DFT results

Q: What does DFT (r2SCAN) give for an In atom (with a share of the trapped electrons; neighbours O at 2.16, 2.20, 2.25 and 2.30 Å; nearest metal Zn at 2.64 Å; 5.22 Å from the defect) at interstitial H (charge -1; as a hydroxyl; nearest metals Ga at 2.5 Å, Ga at 2.6 Å, Zn at 2.6 Å, Ga at 2.8 Å and Zn at 2.9 Å) in amorphous phase of InGaZnO$_{4}$ (270 K/ps quench) (remark: a learned potential made the glass; it may ionize in a larger cell; metals trap two of the electrons, and in HSE06 such forms are almost never as stable as charge +1)?
A: The number of s electrons gained within the atom's sphere on introducing the defect is 0.13.